amorphous InGaZnO4, Ga atom (bonded to 4 O; 3.84 Å from the defect) at interstitial H (charge -1; as H on metal; nearest metals Zn at 1.7 Å, In at 2.1 Å, Zn at 2.9 Å, Ga at 3.0 Å and In at 3.2 Å) by LAK on r2SCAN geometries (remark: such values missed their lab check; a learned potential made the glass; usually not the lowest form at this charge; includes a lasting rearrangement of the glass) -> ⁷¹Ga quadrupolar coupling constant C_Q 28.2 MHz
non-crystalline SiO$_{2}$ with 4.1 surface OH groups per square nanometer, methylsilane adsorbed, 1.45 nm² cell by rev-vdW-DF2//r2SCAN+rVV10 (remark: not checked against measurements; one patch of a glass that a learned potential made; the slab has a lower form) -> molecular adsorption energy (negative if bound) -0.48 eV
reaction NiO(dmap)* → NiO* + dmap* on Ni(111), dmap: 1-dimethylamino-2-propoxide by r2SCAN+rVV10//rev-vdW-DF2 (remark: the same calculation in rev-vdW-DF2 missed its lab check; the saddle has no imaginary mode on a rigid slab; DFT didn't follow the whole path) -> intrinsic activation energy of the surface step, from the adsorbed reactant 1.17 eV
clean strained Si(001)-(2×1), ε$_{∥}$ = +3.0%, reaction Si2H6(g) → SiH3* + SiH3* (dissociative adsorption; the two halves go to facing atoms of two dimer rows) at whichever two nearby dimer atoms give the lowest path (bare Si and bare Si), 2.51 nm² cell by transition-state theory on RPBE//r2SCAN+rVV10 (remark: r2SCAN+rVV10 missed its lab check on barriers; a bare dimer is flat rather than buckled in some state; a barrierless path may exist; a spin crossing wasn't calculated; on this stretched face a flat dimer may be lower) -> log10 of the number of barrier crossings per second per free site from the gas at 1 Torr, 400 °C -4.2, log10 of the number of barrier crossings per second per free site from the gas at 1 Torr, 600 °C -2.6, log10 of the number of barrier crossings per second per free site from the gas at 1 Torr, 800 °C -1.6, log10 of the number of barrier crossings per second per free site from the gas at 1 Torr, 1000 °C -0.9
HfO2 (Pca21), Al on Hf's site next to interstitial H, in its lowest form at each charge by HSE06 hybrid DFT (remark: not checked against measurements) -> relaxation volume for q = -2, E$_{F}$ at the VBM 1.8 Å³, relaxation volume (charge state -2, electron reservoir at the CBM) -1.0 Å³, rate of change of the formation energy with equibiaxial tensile strain in (001), charge -2, Fermi level at the top of the valence band 27 meV/%, slope of defect formation energy vs. tensile strain, uniaxial stress along [100], charge -2, Fermi level at the valence band edge -1 meV/%
amorphous Ga-Zn oxide (Ga:Zn = 2:1), Zn atom (neighbours O at 1.89, 1.92, 2.13 and 2.14 Å; H at 1.93 Å; nearest metal Ga at 2.88 Å; 1.93 Å from the defect) at interstitial H (charge 0; as H on metal; nearest metals Zn at 1.8 Å, Zn at 1.9 Å, Zn at 2.8 Å, Zn at 3.1 Å and Ga at 3.3 Å) by r2SCAN meta-GGA (remark: a learned potential made the glass; this form is never the stable one in HSE06) -> l = 0 component of the spin population in the atom's PAW augmentation sphere -0.009 electrons, p component of the local spin magnetization in the PAW sphere -0.001 electrons, local d spin magnetization in the PAW sphere 0.034 electrons
beta-trisilicon tetranitride, N vacancy defect, charge -2, spin 1/2, on the N site with 3 Si at a mean 1.74 Å, about Cs symmetry, nucleus: Si with 4 N at 1.71 to 1.75 Å, 5.19 Å from the atom with the most spin, mean of 2 alike by HSE06 hybrid DFT (remark: the isotropic part lacks core polarization) -> isotropic hyperfine interaction with the ²⁹Si nucleus -56.0 MHz, anisotropic ²⁹Si hyperfine constant b (A∥ = a + 2b) -2.60 MHz
gaseous RuO(OH)2⁺, doublet, cation of: dihydroxooxoruthenium by ωB97X-D3(BJ) -> minimum Ru–O distance between central atom and ligand 1.596 Å, largest Ru–O separation between centre and ligand 1.781 Å, smallest ∠(O–Ru–O) 109 deg, widest angle at ruthenium between two Ru–O bonds 121 deg
wurtzite GaN with B on 4.17% of the cation sites, (0001) film at 0% biaxial strain, one quasi-random Ga46B2N48 cell, uniform polarization reversal through the layered hexagonal structure by DFT-LDA -> spontaneous polarization P$_{s}$ (half the switched charge along c) 139.0 μC/cm2
the reaction Ru(chd)(CO)2* → Ru(CO)2* + chd* on Ru(0001), chd: 1,3-cyclohexadiene by RPBE//rev-vdW-DF2 (remark: DFT didn't follow the whole path; the saddle is mainly another motion than the bond's breaking) -> intrinsic activation energy of the surface step, from the adsorbed reactant 1.43 eV
copper dialuminide (I4/mcm), N$_{\mathrm{i}}$ migration by RPBE on rescaled r2SCAN geometries (remark: not checked against measurements) -> migration barrier for 3D diffusion without ZPE correction 2.29 eV, ZPE-corrected 3D migration barrier (ZPE from r2SCAN) 2.26 eV
pristine C54 TiSi$_{2}$(001), surface Ti atom (bonded to H and 8 Si; level with the adsorbate-free surface's top heavy atom) beside reacted Ta(NtBu)(NEt2)3 (split into C12H29N3Ta (on Si and Ti) and C4H10N (on Si and Ti)), coverage 0.64 per nm² by PBEsol ΔSCF on r2SCAN+rVV10 geometries (remark: its lab check passed, but had no case like this; the thin slab distorts; the surface is metastable, as it has a lower form; other products may be lower) -> Ti 2p3/2 binding energy shift relative to the substrate peak 0.41 eV
gas-phase oxidative addition Mo(CH2CHCH2)Cp(CO) + CH3OH → MoH(CH2CHCH2)(CH3O)Cp(CO) by r2SCAN-D4//ωB97X-D3(BJ) (remark: the same calculation in ωB97M-V missed its lab check on transition metals' reaction enthalpies) -> enthalpy of reaction at 298 K -69.9 kJ/mol
I adatom overlayer on Ir(111), 1.03 nm² cell by optB88-vdW//rev-vdW-DF2 -> average formation energy per adsorbate at a coverage of 1.0 nm⁻², relative to gas-phase I2 -1.92 eV, average formation energy per adsorbate at a coverage of 1.9 nm⁻², relative to gas-phase I2 -1.88 eV, average formation energy per adsorbate at a coverage of 2.9 nm⁻², relative to gas-phase I2 -1.84 eV, average formation energy per adsorbate at a coverage of 3.9 nm⁻², relative to gas-phase I2 -1.81 eV, average formation energy per adsorbate at a coverage of 4.8 nm⁻², relative to gas-phase I2 -1.74 eV, average formation energy per adsorbate at a coverage of 5.8 nm⁻², relative to gas-phase I2 -1.65 eV
elementary step SiH* → H* + Si* on Br/Mo(110) (Br precoverage 6.2 nm⁻²), 1.12 nm² cell by r2SCAN+rVV10//rev-vdW-DF2 (remark: the same calculation in rev-vdW-DF2 missed its lab check on clean surfaces' barriers) -> intrinsic activation energy of the surface step, from the adsorbed reactant 0.56 eV, E$_{TS}$ − E(separately adsorbed products) 0.67 eV, change in transition-state energy from the clean surface, with both energies relative to the gas 0.66 eV
Al$_{12}$W (Im$\bar{3}$), r2SCAN structure by LAK + Boltzmann transport with a constant relaxation time (remark: the same calculation in r2SCAN missed its lab check on Hall coefficients for a constant mean free path) -> ordinary Hall effect (OHE) coefficient at 295 K (weak field, negative for electrons) -4.19 ×10⁻¹⁰ m³/C
wz-AlN with a cation-site Lu concentration of 8.33%, (0001) film at -1% biaxial strain, one quasi-random Al44Lu4N48 cell, uniform polarization reversal through the layered hexagonal structure by r2SCAN meta-GGA (remark: not checked against measurements) -> ferroelectric switching barrier 485.0 meV per formula unit, total energy change on polarization reversal with the dopant configuration frozen 0.3 meV per formula unit, spontaneous polarization P$_{s}$ (half the switched charge along c) 133.0 μC/cm2
a 4-layer stack of H-MoTe2 in AbA BcB CbC BcB stacking, sites lettered from the bottom, anions in capitals by rev-vdW-DF2 (remark: not checked against measurements) -> lattice constant (fixed at the monolayer value) 3.523 Å, binding energy per pair of adjacent layers 23.64 meV/Å^2, Δφ (electrostatic potential in vacuum, above minus below) -58.7 mV, out-of-plane 2D polarization (positive upward) -0.520 pC/m
nickel monosilicide (Pnma), unsupported nanowire of diameter 0.43 nm with its axis along [010], made, 4 atoms per repeat, as Ni2Si2, 300 K, current along the wire by RPBE on rescaled r2SCAN geometries (remark: not checked against measurements) -> G$_{ball}$ (ΔE$_{F}$ = -0.2 eV) 1.93 G₀, G$_{ball}$ (ΔE$_{F}$ = -0.1 eV) 0.743 G₀, G$_{ball}$ (ΔE$_{F}$ = +0.1 eV) 0.792 G₀, G$_{ball}$ (ΔE$_{F}$ = +0.2 eV) 2.19 G₀
4H-carborundum, Ni atom occupying a C lattice site, on the 2a site with 4 Si neighbours at a mean 1.89 Å, with the pure elements as reservoirs by rev-vdW-DF2 with HSE06 band edges (remark: not checked against measurements) -> defect formation energy E^f for a mid-gap Fermi level 4.58 eV, q minimizing the formation energy E$_{f}$(q) at E$_{F}$ = E$_{g}$/2 above the VBM 1 e
Ta(NMe2)5 adsorbed on hydroxylated monoclinic ZrO2(-111), with 4.5 bridging OH per nm², coverage 0.75 per nm², reacted: TaC10H31N5 (with H from the surface, on O) by ωB97M-V//r2SCAN+rVV10 (remark: not checked against measurements; other products may be lower) -> reactive adsorption energy E$_{ads}$ vs. gas-phase adsorbate (more negative = stronger binding) -2.09 eV
zinc-blende SiGe, pair made of the H interstitial and a Ga atom occupying a Si lattice site, an ordered alloy, charge 0 by r2SCAN meta-GGA (remark: such values missed their lab check; one k-point can split like atoms by about 0.3 eV) -> ΔE$_{B}$(Ge 2p) w.r.t. perfect bulk (initial-state approx., 1 atom, 2.4 Å from defect center) 0.25 eV, ΔE$_{B}$(Ge 2p) w.r.t. perfect bulk (initial-state approx., 1 atom, 2.5 Å from defect center) -0.29 eV, Ge 2p ΔBE (initial state, defective minus perfect crystal, 2-atom average at 2.7 Å from the defect center) -0.29 eV, Si 2p ΔBE (initial state, defective minus perfect crystal, 2-atom average at 3.7 Å from the defect center) 0.05 eV, initial-state Si 2p core-level binding energy shift relative to the pristine crystal, averaged over 2 atoms at 3.8 Å from the defect center (lower value of 2 inequivalent site types at that distance) -0.02 eV, initial-state Si 2p core-level binding energy shift relative to the pristine crystal for an atom 3.8 Å from the defect center (higher value of 2 inequivalent site types at that distance) 0.11 eV
decomposition of surface-bound CH$_{2}$CN to surface-bound CH$_{2}$ and CN on silicon-terminated NiSi$_{2}$(111) by rev-vdW-DF2 -> breaking C–C bond length in the transition state 2.45 Å, ν‡ (magnitude of the imaginary frequency, fixed slab) 102 cm^-1, net Bader charge of the adsorbate at the transition state -2.09 e, ΔZPE‡ (forward) -0.07 eV
wurtzite AlN alloyed with Zn and Ti at 12.5% and 12.5% of the cation sites, respectively, stress-free, one quasi-random Al36Zn6Ti6N48 cell by r2SCAN+rVV10 -> static dielectric constant in the c-plane, strain-clamped 9.36, c-axis static dielectric constant, strain-clamped 12.00
zinc(II) oxide, Na interstitial by DD-RSH-CAM (remark: a lower state may be missing; this method missed its lab check) -> maximum stable charge state, q$_{max}$ 1 e, lower limit of the stable charge states 0.00 e
gas-phase dissociative ionization e⁻ + Pt(CO)2(SMe2) → Pt(CO)2 + Me2S⁺ + 2 e⁻ by PBE0-D3(BJ)//ωB97X-D3(BJ) (remark: not checked against measurements) -> thermochemical reaction threshold ΔE(0 K) 9.28 eV
amorphous In-Ga-Zn oxide (In:Ga:Zn = 5:1:6), Ga atom (neighbours O at 1.81, 1.87, 1.93 and 1.98 Å; H at 1.83 Å; nearest metal In at 3.01 Å; 1.83 Å from the defect) at an O vacancy holding one H (charge +1; as H on metal; the missing O was bonded to 1 In, 1 Ga and 2 Zn; nearest metals Ga at 1.8 Å, Zn at 2.0 Å, In at 2.1 Å, Zn at 2.7 Å and Zn at 3.0 Å) by HSE06 ΔSCF on r2SCAN geometries (remark: not checked against measurements; a learned potential made the glass; without the cell's charged background, about 0.2 eV higher per unit of positive charge) -> Ga 2p core-level shift (CLS) from the mean Ga binding energy in the pristine film 0.23 eV
amorphous SiOCN with 11% H (modelled as Si40O40N18C10H14), reaction Si-N + H2O → Si-OH + H-N of one molecule with one Si-N bond, at one 1.68 Å bond picked for a low transition state, with the attacked Si bonded to 3 O and 1 N, and the leaving N to 1 H and 2 Si at angles of 118° and 125° to the bond by r2SCAN on r2SCAN+rVV10 geometries (remark: not checked against measurements; the glass is a bond-switching model) -> pre-reactive complex energy relative to the separated reactants (free molecule and empty glass) -0.47 eV
Al-terminated θ-CuAl2(110) / about 10 Å of melt-quenched TaN / Al-terminated θ-CuAl2(110) junction, the lowest in energy of 3 small samples, listed from the bottom up, close-packed rows parallel by LAK + Landauer transport (remark: the same calculation in r2SCAN missed its lab check on sharp joins of pure metals; a learned potential made the glass) -> AR 5.14 fΩ m², mean probability of electron backscattering at the interface 81.8 %, ballistic Landauer conductance per unit area 0.1592 ×10¹⁵ S/m²
XeF2 adsorbed on bare Ge(100), with buckled dimers (p(2×2)), coverage 0.78 per nm², reacted: split into Xe (unbound) and 2 × F (on Ge), 2 Xe-F bonds opened by r2SCAN+rVV10 -> Σq_Bader over the original adsorbate atoms -1.39 e, vacuum level shift upon adsorption 0.27 eV
HfH$_{2}$Cl⁻ + H dissociation channel of electron attachment to an isolated HfH$_{3}$Cl molecule by ωB97M-V//ωB97X-D3(BJ) (remark: not checked against measurements; spin-contaminated) -> thermochemical reaction threshold ΔE(0 K) 2.58 eV
In-Ga-Zn oxide (amorphous, 3:2:1 metal atomic ratio), In atom (neighbours O at 2.11, 2.13, 2.17, 2.18, 2.20 and 2.61 Å; nearest metal Zn at 3.14 Å; 3.73 Å from the defect) at an O vacancy (charge +1; the missing O was bonded to 2 In and 2 Ga; nearest metals In at 2.1 Å, Ga at 2.3 Å, In at 2.3 Å, Ga at 2.4 Å and In at 3.0 Å) by LAK on r2SCAN geometries (remark: a learned potential made the glass; it may ionize in a larger cell; this form is never the stable one in HSE06) -> l = 0 component of the spin population in the atom's PAW augmentation sphere 0.006 electrons, p component of the local spin magnetization in the PAW sphere 0.000 electrons, local d spin magnetization in the PAW sphere 0.000 electrons